Computed values

CH2CHCHC/Ru(10-11) by optB88-vdW//rev-vdW-DF2 (remark: the same calculation in rev-vdW-DF2 missed its lab check) -> formation energy relative to CH4(g) and H2(g) 2.54 eV
elementary step CH2NH2* → CH2* + NH2* on Al3Sc(111) with mixed Al/Sc termination by RPBE//rev-vdW-DF2 -> E_TS − E_IS, with the adsorbed reactant as initial state 1.22 eV
fluorosilicate glass (SiOF) with 7% F (modelled as Si36F8O68), reaction Si-F + HBr → Si-Br + HF of one molecule with one Si-F bond, at one 1.58 Å bond picked as typical, with the attacked Si bonded to F at 1.58, O at 1.60, O at 1.60 and O at 1.63 Å, and the leaving F to 1 Si by rev-vdW-DF2 on r2SCAN+rVV10 geometries (remark: not checked against measurements; the glass is a bond-switching model) -> insertion energy of the intact molecule from the gas phase to a site beside the bond in the empty glass -0.08 eV
shorted Hf0.5Zr0.5O2 FeCAP (Pca21 phase, (001) orientation) with VN(110) on both sides, 8 cation planes thick, ordered alloy, rock-salt VN strained to fit the film, single domain, polarization counted from cubic fluorite, planes counted from the interface that the polarization points away from by r2SCAN+rVV10 (remark: not checked against measurements; the electrode is strained by up to 6.4%; an electrode reconstructed; an interface reacted) -> plane-resolved DOS at E = E_F in cation plane no. 1 0.021 per eV per cation, plane-resolved DOS at E = E_F in cation plane no. 2 0.00085 per eV per cation, plane-resolved DOS at E = E_F in cation plane no. 3 6.9e-05 per eV per cation, plane-resolved DOS at E = E_F in cation plane no. 4 8.5e-06 per eV per cation, plane-resolved DOS at E = E_F in cation plane no. 5 2.4e-05 per eV per cation, plane-resolved DOS at E = E_F in cation plane no. 6 0.00026 per eV per cation
NH3* → NH2* + H* on Mo(110) already carrying 4.5 × 10¹⁴ N(CH3)2/cm², 1.12 nm² cell by harmonic transition-state theory on rev-vdW-DF2 (remark: this method missed its lab check on clean surfaces' barriers; the layer rearranges into a higher form than its reference, and a lower one may exist; the barrier may be too high, as the path starts above the reactants' lowest state) -> log10(k_f/s⁻¹) at 200 °C 6.4, log10(k_f/s⁻¹) at 300 °C 7.4, log10(k_f/s⁻¹) at 400 °C 8.1, log10 of the reverse rate constant in s⁻¹ at 300 °C, per site at unit coverages -1.8
the gas-phase dissociation HfMeF2⁻ → HfMeF + F⁻ by ωB97M-V//ωB97X-D3(BJ) (remark: not checked against measurements; the spin-orbit correction may lower a closed shell slightly too much) -> dissociation energy D_0 4.31 eV
regular In-O bond near the interface of a-Al2O3 deposited on bixbyite In2O3(001), 0.6 Å into the bixbyite In2O3 from interface 2, total charge 0, reaction: In-O + H2 → In-H + H-O by r2SCAN + transition-state theory with a kT/h prefactor (remark: one path at one site in one model; not checked against measurements) -> log10 of the ZPE-corrected forward rate constant in s⁻¹ at 125 °C -4.0, log10 of the ZPE-corrected forward rate constant in s⁻¹ at 400 °C 3.1
5-layer stack of WSe2 in AbA BcB CbC AcA CaC stacking, sites lettered from the bottom, anions in capitals by optB86b-vdW (remark: not checked against measurements) -> a (fixed at the monolayer value) 3.297 angstrom, E_b per interface 25.13 meV/Å², electrostatic potential difference (vacuum above minus vacuum below) -0.1 mV, out-of-plane 2D polarisation (positive upwards) -0.001 pC/m
In-doped monoclinic HfO2 (P21/c) with In on 6.25% of cation sites and charge-compensating vacancies on 1.56% of O sites, clamped to the polar phase's (001) plane at +2% biaxial strain, in its own lowest orientation, one quasi-random Hf30In2O63 cell by DFT (PBEsol) (remark: not checked against measurements) -> calculated bandgap energy (counting any defect levels) 3.37 eV
amorphous Al2O3 with 7.2 OH per nm², reaction O-H* + MoCl5 → O-MoCl4* + HCl at a full inhibitor layer of methanesulfonic acid (bound by MeSO3H + OH* → CH3SO3* + H2O; 3.6 per nm²), 1.11 nm² cell by optB88-vdW//r2SCAN+rVV10 (remark: not checked against measurements; a surface atom is drawn up, over an unknown barrier; an unconfirmed saddle; one patch of a glass that a learned potential made; other bonds change too; the slab has a lower form) -> saddle-point energy relative to the isolated reactants 0.63 eV, E_a from the adsorbed state 1.78 eV, change in transition-state energy due to the inhibitor (inhibited − uninhibited, most favorable site on each) 1.86 eV
a-InGaZnO4 model prepared by cooling at 3 K/ps, O atom (bonded to 1 In, 1 Ga and 2 Zn at 1.87 to 2.32 Å), defect-free, quenched sample 1 by r2SCAN with semicore states (remark: such values missed their lab check; a learned potential made the glass) -> ¹⁷O QCC (C_Q) -2.30 MHz
[Au(C2H7NO)(H2O)]⁺ in aqueous solution, linear, singlet, ligand bound by 1 amine N, protonated at alcohol O; ligand, in any protonation state: ethanolamine by B3LYP-D4/C-PCM with no outer waters -> O–H distance for the bond involving the most positive hydrogen atom 0.974 angstrom, E_ZPE 331.2 kJ/mol, coordination number of gold 2
Li + Br system (two neutral atoms in free space), lowest electronic state found, relative to the separate atoms by scalar-relativistic ωB97M-V (remark: not checked against measurements) -> interatomic potential at 0.8 Å 58.55 eV, interatomic potential at 0.9 Å 39.39 eV, interatomic potential at 1 Å 26.86 eV, interatomic potential at 1.1 Å 17.78 eV, interatomic potential at 1.2 Å 11.02 eV, interatomic potential at 1.3 Å 6.085 eV
dissociative electron ionisation of an isolated YH2 molecule giving neutral YH, H⁺ and 2 outgoing electrons by ωB97M-V//ωB97X-D3(BJ) (remark: not checked against measurements) -> thermochemical onset at 0 K 16.03 eV
homogeneous gas reaction in which NbBr5 and AlH3 swap ligands to yield NbHBr4 and AlH2Br by ωB97X-D3(BJ) -> Nb–Br interatomic distance for the bond that reacts in the first reactant 2.45 angstrom, Mayer bond order (MBO) of the reactive Nb–Br bond in the first reactant 1.16, Hirshfeld partial charge on the Nb atom of the first reactant 0.61 e, length of the aluminum–hydrogen bond that reacts in the second reactant 1.59 angstrom, Mayer bond order (MBO) of the reactive Al–H bond in the second reactant 0.95, Hirshfeld charge on Al in the second reactant 0.49 e
pristine Rh(111), surface Rh atom (bonded to 9 Rh, and to Cl of the adsorbate; 0.1 Å above the adsorbate-free surface's top heavy atom) beside intact adsorbed HCl, coverage 1.01 per nm² by r2SCAN+rVV10 (remark: at best metastable, as a reacted form is lower) -> length of the shortest rhodium–rhodium bond 2.69 angstrom, largest bond length d(Rh–Rh) 2.70 angstrom, d(Rh–Cl_ads) 2.52 angstrom